- As2 Ga3 In2 Sb3 (R3m), +1.6% biaxial (0001) strain at constant perpendicular cell length: r2SCAN mean distance to the nearest neighbour 2.633 Å, shortest distance from In to its first shell of neighbours 2.667 Å, longest distance from In to its first shell of neighbours 2.839 Å
- As1 O5 V1 (P4/nmm), at the lattice parameters of VPO<sub>5</sub>: HSE06+D3 mean distance to the nearest neighbour 1.641 Å, mean distance from the As site to its 4 nearest neighbours 1.671 Å
- La2Pd4Al3Si (P-4m2), +2.4% biaxial strain in the (100) plane, other dimensions held: r2SCAN mean distance to the nearest neighbour 2.697 Å, shortest distance from Pd to its first shell of neighbours 2.528 Å, longest distance from Pd to its first shell of neighbours 2.641 Å
- Mo2 Ni1 Rh1 (Pmmn), +2.25% biaxial (001) strain at constant perpendicular cell length: r2SCAN mean distance to the nearest neighbour 2.656 Å, shortest distance from Rh to its first shell of neighbours 2.702 Å, longest distance from Rh to its first shell of neighbours 2.827 Å
- F2 Pd1 (P4<sub>2</sub>/mnm), at the lattice parameters of NiF<sub>2</sub>: PBEsol mean distance to the nearest neighbour 1.925 Å, mean distance from the Pd site to its 6 nearest neighbours 1.999 Å
- Au1 O2 Sb1 (R-3m), at the lattice parameters of InSbO<sub>2</sub>: r2SCAN mean distance to the nearest neighbour 2.172 Å, mean distance from the Au site to its 6 nearest neighbours 2.275 Å
- Se3 Sn3 Te5 V1 (P3m1), at the lattice parameters of Mo<sub>3</sub>VSe<sub>3</sub>Te<sub>5</sub>: r²SCAN+rVV10 mean distance to the nearest neighbour 2.801 Å, mean distance from the Sn site to its 6 nearest neighbours 2.943 Å
- Co1 Ru1 Sb2 Ti2 (R3m), at the lattice parameters of Ti<sub>2</sub>FeCoSb<sub>2</sub>: r2SCAN mean distance to the nearest neighbour 2.517 Å, mean distance from the Ru site to its 8 nearest neighbours 2.604 Å
- Sr2BiNbO6 (C2/m), on the lattice of Ba2BiNbO6: r2SCAN mean distance to the nearest neighbour 2.170 Å, mean distance from the Sr site to its 5 nearest neighbours 2.639 Å
- Br4 C4 S3 (P-1), at the lattice parameters of C<sub>4</sub>Cl<sub>4</sub>S<sub>3</sub>: r²SCAN+D3(BJ) mean distance to the nearest neighbour 1.714 Å, mean distance from the Br site to its first shell of neighbours 2.046 Å
- Mo3Rh (Pm-3n), +1.5% biaxial strain in the (110) plane, other dimensions held: r2SCAN mean distance to the nearest neighbour 2.573 Å, shortest distance from Rh to its first shell of neighbours 2.783 Å, longest distance from Rh to its first shell of neighbours 2.810 Å
- Ag1 I6 In2 Y1 (R3), at the lattice parameters of KYIn<sub>2</sub>I<sub>6</sub>: HSE06 mean distance to the nearest neighbour 3.018 Å, mean distance from the Ag site to its 6 nearest neighbours 3.795 Å
- potarite (PdHg), strained +3% in shear between [100] and [001]: r2SCAN mean distance to the nearest neighbour 2.841 Å, shortest distance from Hg to its first shell of neighbours 2.841 Å, longest distance from Hg to its first shell of neighbours 3.056 Å
- PtRhCo8 (P4/m), +3% biaxial strain in the (001) plane, other dimensions held: r2SCAN mean distance to the nearest neighbour 2.555 Å, shortest distance from Rh to its first shell of neighbours 2.604 Å, longest distance from Rh to its first shell of neighbours 2.613 Å
- N6 Ta5 V3 (C2/m): r2SCAN mean distance to the nearest neighbour 2.076 Å, lattice constant a 6.096 Å, lattice constant b 8.209 Å, lattice constant c 6.098 Å, β of the conventional cell 90.09 °, mean distance from the V site to its 4 nearest neighbours 2.087 Å
- C1 In2 O1 (R-3m), +1.6% biaxial (0001) strain at constant perpendicular cell length: r2SCAN mean distance to the nearest neighbour 2.260 Å, shortest distance from In to its first shell of neighbours 2.188 Å, longest distance from In to its first shell of neighbours 2.528 Å
- Ga2 Hf1 Zr1 (I-4m2): r2SCAN mean distance to the nearest neighbour 2.649 Å
- Ba2 Cu1 Pt1 (R3m), -2.25% biaxial (0001) strain at constant perpendicular cell length: r2SCAN mean distance to the nearest neighbour 2.903 Å, shortest distance from Pt to its first shell of neighbours 2.538 Å, longest distance from Pt to its first shell of neighbours 2.538 Å
- As1 B2 N1 (P3m1), at the lattice parameters of B<sub>2</sub>NP: r²SCAN+rVV10 mean distance to the nearest neighbour 1.792 Å, mean distance from the As site to its first shell of neighbours 1.963 Å
- Al5 As5 In1 Sb1 (Cm), ε = +1.6% along [010], all other strain components zero: HSE06 mean distance to the nearest neighbour 2.492 Å, shortest distance from Al to its first shell of neighbours 2.431 Å, longest distance from Al to its first shell of neighbours 2.656 Å
- Br1 Cd2 I11 Pb4 (Pm), at the lattice parameters of Sr<sub>2</sub>Pb<sub>4</sub>I<sub>11</sub>Br: rVV10 mean distance to the nearest neighbour 3.210 Å, mean distance from the Cd site to its 6 nearest neighbours 3.098 Å
- D022 VAl3 (I4/mmm), +2.4% shear strain between [100] and [001]: r2SCAN mean distance to the nearest neighbour 2.642 Å, shortest distance from V to its first shell of neighbours 2.646 Å, longest distance from V to its first shell of neighbours 2.819 Å
- Ge2 Ni3 Ru3 Si2 (Cm), +1% biaxial (010) strain at constant perpendicular cell length: r2SCAN mean distance to the nearest neighbour 2.368 Å, shortest distance from Ru to its first shell of neighbours 2.403 Å, longest distance from Ru to its first shell of neighbours 3.283 Å
- S4 Se1 Sn5 (I4/m), at the lattice parameters of Pb<sub>5</sub>S<sub>4</sub>Se: PBEsol mean distance to the nearest neighbour 2.872 Å, mean distance from the Sn site to its 6 nearest neighbours 2.972 Å